{"formula": "monoclinic HfO2", "sg": "P21/c, No. 14", "case": "complex formed by a substitutional Nb impurity at the Hf site and an O vacancy, charge -1, spin 1, on the O site with 4 Hf at a mean 2.20 Å, about C1 symmetry, nucleus: Nb with 6 O at 2.12 to 2.26 Å, part of the defect and with the most spin", "xc": "PBEsol on HSE06 geometries", "remark": "transition-metal guests' couplings missed their lab check; the orbital term is left out, and may be large", "axial part (A∥ − A_iso)/2 of the niobium-93 hyperfine tensor [MHz]": 22.4}
{"formula": "C", "sg": "Fd-3m", "case": "Nb on C's site, charge -1, spin 1, about Td symmetry, nucleus: Nb with 12 C at 1.90 to 2.59 Å, part of the defect and with the most spin", "xc": "PBEsol on HSE06 geometries", "remark": "transition-metal guests' couplings missed their lab check; the orbital term is left out, and may be large", "axial part (A∥ − A_iso)/2 of the niobium-93 hyperfine tensor [MHz]": 0.00}